Simulation summary

When Au13Cu2 in P-1 is calculated with EAM (force field), the bulk modulus B is 184 GPa.

When CrRh5V2 in Amm2 is calculated with PBEsol (remark: not the ground state), the bulk modulus B is 257 GPa.

When BiCuRb5Sb in R3m is calculated with PET-OMat-S+D3(BJ) (machine-learned potential), the bulk modulus B is 15 GPa.

We ran PBEsol on Al4IrRh in C2/m and found that its bulk modulus B is 181 GPa.

When NiBi2O6 in P42/mnm is calculated with r²SCAN (remark: doubtful), the bulk modulus B is 157 GPa.

We ran r2SCAN+D3(BJ) on Sn3S4Te2 in C2/m and found that its bulk modulus B is 27 GPa.

We ran SevenNet-0 (machine-learned potential) on BFe6GeSi in P-6 and found that its bulk modulus B is 170 GPa.

When CrNTi in P4/nmm is calculated with PBEsol, the bulk modulus B is 278 GPa.